crystal  system  method  remark  result
a single Cu adatom on one layer of pseudomorphic Pd on Cu(100)  -  RPBE  not checked against measurements; the adatom is partly embedded, or the surface buckles under it; the added element's arrangement is assumed  adatom migration barrier for hopping in the most favorable direction 0.631 eV
reaction RhOI(g) + e⁻ → RhI(g) + O⁻(g)  -  CCSD(T)//ωB97X-D3(BJ)  not checked against measurements; some of this molecule's thresholds have a large triples correction  0 K thermochemical limit for the reaction 2.47 eV
Si dangling bond back-bonded to three O atoms near the interface of SiO2 on the polar (0001) and (000-1) faces of 4H-SiC  4.6 Å into the a-SiO2 from interface 1, (0001) Si face of 4H-SiC in contact with SiO2  r2SCAN  one site in one model; one charge is only metastable; the same calculation in HSE06 missed its lab check  trap energy ET − EV for the 0/-1 transition, with EV of 4H-SiC 2.72 eV
amorphous multicomponent oxide with In, Ga and Zn cations in a mole ratio of 2:2:1  O atom (bonded to 3 In; 3.83 Å from the defect) at interstitial H (charge -1; as H on metal; nearest metals In at 1.9 Å, In at 2.0 Å, Ga at 2.6 Å, Ga at 3.1 Å and In at 3.1 Å)  LAK on r²SCAN geometries  such values missed their lab check; a learned potential made the glass; usually not the lowest form at this charge  ¹⁷O quadrupolar coupling constant C_Q 3.22 MHz
an isolated pair of neutral Cl and Kr atoms  lowest electronic state found, relative to the separate atoms  scalar-relativistic r²SCAN  not checked against measurements  interatomic potential at 1.1 Å 83.29 eV; interatomic potential at 1.2 Å 55.40 eV; interatomic potential at 1.3 Å 37.32 eV; interatomic potential at 1.4 Å 25.74 eV; interatomic potential at 1.5 Å 18.26 eV; interatomic potential at 1.6 Å 12.76 eV
H-terminated Si(110) (one H per top-layer Si atom)  reaction GeH4 → GeH3* + H* (opening one of the surface's Si-Si bonds), at a gas pressure of 10 Pa, in a 1.25 nm² simulation cell  transition-state theory on ωB97M-V//r²SCAN+rVV10  r2SCAN+rVV10 missed its lab check on sticking probabilities; with estimated vibrations  log10(k/s⁻¹) from the adsorbed state at 250 °C -15.6
(101) surface of α-cristobalite SiO2 with a single-silanol density of 4.9 nm⁻²  etch step (*O)3SiF + SF4(g) → (*O)2SiF2 + *OSF3 (SF4 breaking the Si-O back bond), cell area 1.63 nm²  transition-state theory on RPBE//r²SCAN+rVV10  r2SCAN+rVV10 missed its lab check on barriers  base-10 logarithm of the reaction rate in s⁻¹ per unoccupied site, starting from the gaseous reactant at 1 Torr and 25 °C -30.6; base-10 logarithm of the reaction rate in s⁻¹ per unoccupied site, starting from the gaseous reactant at 1 Torr and 250 °C -17.2; base-10 logarithm of the reaction rate in s⁻¹ per unoccupied site, starting from the gaseous reactant at 1 Torr and 600 °C -9.9
yttrium and germanium co-doped monoclinic Hf0.5Zr0.5O2 (P21/c) on 6.25% and 3.12% of cation sites respectively, with 1.56% of O sites vacant for charge compensation  zero stress, one Zr15Hf14Y2GeO63 special quasirandom structure (SQS)  r²SCAN+rVV10  not checked against measurements  one third of the trace of the optical dielectric tensor 4.63